Q: What does HSE06 ΔSCF on r²SCAN+rVV10 geometries give for a surface Ge atom (bonded to 3 Ge, and to C of the adsorbate; 0.3 Å below the adsorbate-free surface's top heavy atom; Ge-Ge 2.47 to 2.57 Å, Ge-adsorbate C 1.99 Å) beside the adsorbed product of the step ZnEt* → Zn* + Et* (earlier: ZnEt2 dissociates at its bond to Et) on Ge(100)-p(2×2) (clean, buckled dimers) (coverage = 0.78/nm2) (remark: its lab check passed, but had no case like this; a 3p hole stands in for the 3d one; the product may have lower forms)?
A: The binding energy Eb of the germanium 3d5/2 level with respect to the vacuum level of the surface without adsorbates (calibrated to one measured line) is 33.64 eV and the binding energy offset of the germanium 3d5/2 photoemission peak from the substrate's own peak is -0.18 eV.

Task: estimate the PBEsol ΔSCF on r²SCAN+rVV10 geometries result for a surface Ge atom (bonded to Si and 2 Ge, and to Hf of the adsorbate; 0.2 Å below the adsorbate-free surface's top heavy atom) beside intact adsorbed HfCp(NMe2)3 on clean p(2×2)-reconstructed Si₀.₅Ge₀.₅(100) surface with asymmetric dimers (coverage = 0.82/nm2) (remark: its lab check passed, but had no case like this; one random arrangement of the alloy; partly dissociated, with a bond stretched by over 18%; a 3p hole stands in for the 3d one; at best metastable, as a reacted form is lower).
Answer: binding energy Eb of the germanium 3d5/2 level with respect to the vacuum level of the surface without adsorbates (calibrated to one measured line) 33.56 eV and binding energy offset of the germanium 3d5/2 photoemission peak from the substrate's own peak -0.36 eV